First-principles data

Within DD-RSH-CAM, lithium carbide [Immm, orthorhombic] is found to have a computed band gap E_g of 6.1 eV.

Ge3Si3N8 [P-6] was studied in DFT-HSE06, where its computed band gap E_g equals 4.9 eV.

Within r2SCAN+U+rVV10, the manganese chromium zirconium oxide MnCrZrO7 [P-3, trigonal] is found to have a computed band gap E_g of 2.6 eV.

Within DD-r2SCANH with spin-orbit coupling, HfZr2S6 [P-31m] is found to have a computed band gap E_g of 1.9 eV.

Within DFT-HSE06, Rh6Pd2Zn6Te [P-4m2] is found to have a computed band gap E_g of 0.0 eV.

K5YZr3Se8 [P3m1] was studied in r2SCAN+rVV10, where its computed band gap E_g equals 0.0 eV.

Within HSEsol, AuCd6Mg6P23Sn12 [P1, triclinic] is found to have a computed band gap E_g of 1.2 eV.

the strontium neodymium oxide Sr2Nd2O5 [R-3m, rhombohedral] was studied in DFT-HSE06 (remark: 4f levels left out), where its computed band gap E_g equals 5.1 eV.

Within r2SCAN+rVV10, MgN3PZn [Cc, monoclinic] is found to have a computed band gap E_g of 3.7 eV.

CaPb2MgO6 [R3] was studied in DFT-HSE06, where its computed band gap E_g equals 1.9 eV.

K9HC13O(OH)8 [P-1, triclinic] was studied in DFT-HSE06, where its computed band gap E_g equals 0.2 eV.

Br6Cs2LiSb [Fm-3m, cubic] was studied in DFT-HSE06, where its computed band gap E_g equals 3.0 eV.

AlB2-type titanium diboride [P6/mmm, hexagonal] was studied in DFT-PBEsol, where its computed band gap E_g equals 0.0 eV. Measurements on it find a band gap of 0 eV (a metal, no gap).

Within DFT-HSE06, germanium nitride [I-43d, cubic] is found to have a computed band gap E_g of 3.4 eV.

Within DFT-HSE06, Rb3CrSe4 [Pnma] is found to have a computed band gap E_g of 0.8 eV.

Within r2SCANh, As9Bi7O24 [P1, triclinic] is found to have a computed band gap E_g of 3.8 eV.